Calculated properties

mBEEF gives K3CdH5 in I4/mcm a formation energy of -0.3 eV/atom. DFT-r2SCAN gives In6PSb5 in C222 (remark: without LO-TO splitting) a highest zone-center phonon of 285 cm-1. DFT-HSE06 gives MgAg2SiSe4 in I-42m (uniaxial strain ε = +1.5% along [001]) a volume of 25 Å³/atom. r²SCAN+D3(BJ)-ATM predicts that Cu2Ga2STe3 in C2 has a hole mass (harmonic mean over directions) of 0.243 m_e. DFT-HSE06 gives Cs2LiMoF6 in Fm-3m a density of 4.850 g/cm³, a mean distance to the nearest neighbour of 2.295 Å, a lattice constant a of 8.711 Å and a mean distance from the Li site to its 6 nearest neighbours of 2.284 Å. DFT-HSE06 gives Hg7S2Se2Te3 in R3m a formation energy of -0.2 eV/atom. DFT-HSE06 gives MgHg2Te3 in Cmc21 a volume of 35 Å³/atom. BEEF-vdW predicts that Ti3Pt4 in I4/mmm (uniaxial strain ε = -0.8% along [100]) has a density of states within about 0.2 eV of the Fermi level of 0.863 states/eV per atom, an energy relative to the unstrained cell of 0.214 meV/atom and a uniaxial stress, positive in tension of -0.433 GPa. GFN1-xTB (tight binding) predicts that Ga3AlSbAs3 in Amm2 has a shear modulus (Hill average) of 26.15 GPa, a Young's modulus (Hill average) of 68.15 GPa, a Poisson's ratio (Hill average) of 0.303, a Vickers hardness (empirical estimate) of 3.949 GPa, a longitudinal speed of sound in a polycrystal of 4.339 km/s and a transverse speed of sound in a polycrystal of 2.307 km/s. DFT-r2SCAN gives BaTaNO2 in P4mm a highest zone-centre vibration of the computed cell of 922.8 cm⁻¹. DFT-HSE06 gives neodymium oxyfluoride (NdOF) in P4/nmm a calculated band gap of 3.7 eV. DFT-PBEsol gives Ba2BiI in R-3m (remark: doubtful) a mean electronic relative permittivity of 7.955, a mean lattice thermal conductivity at 300 K of 1.112 W/(m K), a lattice thermal conductivity across the c axis at 300 K of 1.290 W/(m K), a lattice thermal conductivity along the c axis at 300 K of 0.757 W/(m K), a mean lattice thermal conductivity at 300 K with a single isotope of each element of 1.113 W/(m K) and a long-wavelength refractive index (mean over directions) of 2.821. DFT-r2SCAN gives Pd3Cd in Pm-3m (remark: doubtful) a mean Fermi velocity of 3.431 10⁵ m/s. DFT-r2SCAN predicts that Fe4Al3Si in P4/mmm (remark: doubtful: it relaxed to a cell whose proportions differ from the given one's by over 8%; without LO-TO splitting) has a highest zone-center phonon of 419 cm-1. PET-OMAD-S (machine-learned potential) predicts that CaMoS4 in I41/a has a volume of 23 Å³/atom. SG4 gives SrAgSi3 in Fmm2 a calculated band gap of 0.0 eV.